Calculated properties

* Sn2SSe3 [P-1], S_Se[0] (site 2 of 3), 24-atom host supercell, chemical potentials taken from the elemental phases: PET-OMAD-S+D3(BJ) (machine-learned potential) formation energy -0.28 eV
* Mo2SSe2Te [P3m1], v_Mo[0] (next to 3 Se and 3 Te), in-plane strain: +1.6% biaxial, plane: (0001), cell size: 24 atoms, μi = μi(pure element): MACE-MPA-0+D3(BJ) (machine-learned potential) formation energy 2.79 eV